Calculated properties

We ran WC on Hf$_2$WSiC$_4$ (P3m1, no. 156) and found that its density of states N(E) averaged over approximately E$_F$ ± 0.2 eV is 0.408 states/eV per atom.
We ran PBE on AuFeOSe (Cmme, no. 67) and found that its calculated band gap E$_g$ is 0.00 eV.
We ran PBE0@PBE on Sr$_2$HfSnO$_6$ (I4/m, no. 87) (-2% uniaxial strain parallel to [110]) and found that its calculated band gap E$_g$ is 6.43 eV.
We ran PBE+D3(BJ) on wurtzite indium monophosphide (under biaxial strain of +2% in the (0001) plane, other dimensions fixed) and found that its lowest zone-center optical phonon frequency (negative if imaginary) is 51.78 cm⁻¹.